r2SCAN+rVV10 predicts that a neutral vacant Se site in monoclinic Cu$_{2}$HgSnTeSe$_{3}$ (Cm, No. 8) (under selenium-rich conditions) has a formation energy of 1.53 eV.
r2SCAN gives a neutral Cu vacancy in CuIn3P2Te2 (Cmm2) (Cu-rich) a formation energy of 0.94 eV.
r2SCAN gives a neutral vacant O site in monoclinic Ba$_{2}$Ti$_{6}$O$_{13}$ (C2/m, No. 12) (under oxygen-rich conditions) a formation energy of 5.81 eV.
r2SCAN gives a neutral vacant O site in monoclinic Fe$_{7}$Si$_{4}$O$_{16}$ (P2$_{1}$/c, No. 14) (under oxygen-rich conditions) a formation energy of 4.29 eV.
r2SCAN gives a neutral vacant Si site in orthorhombic chromous orthosilicate (Fddd, No. 70) (under silicon-rich conditions) a formation energy of 5.54 eV.
r2SCAN gives a neutral vacant Cr site in rhombohedral Mg$_{2}$ScCr$_{3}$S$_{8}$ (R$\bar{3}$m, No. 166) (under chromium-rich conditions) a formation energy of 6.04 eV.
r2SCAN predicts that a neutral vacant Sn site in orthorhombic Pt$_{2}$Sn (Pnma, No. 62) (under tin-rich conditions) has a formation energy of 1.89 eV.
r2SCAN+U predicts that a neutral vacant O site in orthorhombic K$_{3}$Ni$_{2}$O$_{4}$ (Cmcm, No. 63) (under oxygen-rich conditions) has a formation energy of 3.30 eV.
r2SCAN predicts that a neutral vacant Ga site in trigonal Pt$_{2}$Ga$_{3}$ (P$\bar{3}$m1, No. 164) (under gallium-rich conditions) has a formation energy of 1.02 eV.
r2SCAN+U predicts that a neutral vacant O site in orthorhombic MgFeCrO$_{4}$ (Imma, No. 74) (under oxygen-rich conditions) has a formation energy of 5.11 eV.
r2SCAN+rVV10 gives a neutral vacant Se site in tetragonal Y$_{2}$SiSe (I4$_{1}$/amd, No. 141) (under selenium-rich conditions) a formation energy of 4.95 eV.
r2SCAN gives a neutral vacant O site in tetragonal Ag$_{6}$SiO$_{4}$(SO$_{4}$) (I4$_{1}$/amd, No. 141) (under oxygen-rich conditions) a formation energy of 2.59 eV.